V2MoO8 (Cm, monoclinic), 2D sheet, 2-layer
functional: LDA
CBM effective mass: 1.00 m₀

TaRuN (P4/nmm), neutral Ta vacancy, 24-atom cell
functional: GGA-PBE
electronic density of states near the Fermi level (within about 0.4 eV): 0.669 states/eV per atom

SiO2 (Pna21, orthorhombic)
functional: r²SCAN
remark: doubtful: it includes the strain energy of another functional's geometry
ΔH_f: -3.05 eV atom⁻¹
experimental value: SiO2 (phase not stated): formation enthalpy -910.9 kJ/mol (298.15 K, solid)

ZrTa2 (I4/mmm, tetragonal)
functional: GGA-PBEsol
ΔH_f: 0.09 eV atom⁻¹

ordered Sn0.2Ge0.8Te (Cm, monoclinic)
functional: GGA-PBEsol
remark: doubtful: it includes the strain energy of another functional's geometry
ΔH_f: -0.11 eV atom⁻¹

Zr2CN (R-3m), O substituting for C, 1 in 7
functional: GGA-PBE
electronic density of states near the Fermi level (within about 0.4 eV): 0.251 states/eV per atom

Cs2SnI6 (Fm-3m), neutral Sn interstitial, 36-atom cell
functional: GGA-PBEsol
remark: doubtful
net spin magnetization integrated over the cell: 0.448 μ_B
max. atomic spin moment m_s: 0.061 μ_B

CuPt-ordered InP0.5As0.5(11-20) surface (R3m, rhombohedral), 4.2-Å-thick slab
functional: rSCAN
theoretical band gap E_g: 1.94 eV

ZrO2, (100) slab, roughly 8 Å in thickness, outermost O sites occupied by S
functional: HSE06@PBE
theoretical minimum vertical band gap: 3.124 eV

Y2Al3In3N8 (Cmm2, orthorhombic)
functional: GGA-PBE
ΔH_f: -0.72 eV atom⁻¹

PdNiGeSi, (010) slab, ~12 Å thick, indexed on the ordered crystal's axes, outermost Ge replaced by Pt
functional: GGA-PBE
electronic density of states near the Fermi level (within about 0.2 eV): 0.501 states/eV per atom

c-Na3SbS4(001) surface, 10.7-Å-thick slab
functional: HSE06@PBE
valence band maximum below the vacuum level: 6.98 eV